First-principles data

Formula	Space group	Case	Theory	Remark	Result
the aqueous cleavage of the Si-H bond of Si(OH)2F-H by HF2⁻	-	3 further explicit waters, etchant at 1 mol/L, associative path	r2SCAN-D4/SMD//B3LYP-D4	this method missed its lab check	Gibbs free energy of activation ΔG‡ at 25 °C for the greatest climb from the reactants or any previously reached minimum 35.0 kJ mol⁻¹; per-bond log10 TST rate (rate in s⁻¹) for 1 M etchant at T = 25 °C 6.7
Nb	Im-3m	P on Nb's site	r2SCAN + defect scattering theory	-	residual resistivity per atomic percent in the dilute limit 5.10 μΩ cm per at.%